First-principles data

r2SCAN run on Ti4SiC3 in R-3m finished: product of λ and the phonons' mean square energy in r2SCAN = 425 meV², logarithmic mean energy of the phonons that couple = 30.1 meV
r2SCAN run on Y2Ta3Ge4 in P21/c finished: product of λ and the phonons' mean square energy in r2SCAN = 116 meV², logarithmic mean energy of the phonons that couple in r2SCAN = 16.5 meV
r2SCAN run on cubic TiC finished: product of λ and the phonons' mean square energy in r2SCAN = 688 meV², logarithmic mean energy of the phonons that couple in r2SCAN = 49.7 meV
r2SCAN run on PbTb5Te5 in C2/m finished: product of λ and the phonons' mean square energy in r2SCAN = 29 meV², logarithmic mean energy of the phonons that couple in r2SCAN = 10.7 meV
r2SCAN run on Tm3S4 in Cmmm finished: product of λ and the phonons' mean square energy in r2SCAN = 125 meV², logarithmic mean energy of the phonons that couple = 17.0 meV
r2SCAN run on NiCu4Al5 in C2/m finished: product of λ and the phonons' mean square energy in r2SCAN = 154 meV², logarithmic mean energy of the phonons that couple in r2SCAN = 22.2 meV